First-principles data

Within a learned potential, PbCu₃S₄ [I4̄2m] is found to have an energy difference E(lowest other structure found) − E(crystal) with both relaxed by an ML potential instead of DFT of -26 meV per atom.
YRh₄Ga₃ [R3̄m] was studied in a learned potential, where its energy difference E(lowest other structure found) − E(crystal) with both relaxed by an ML potential instead of DFT equals -9 meV per atom.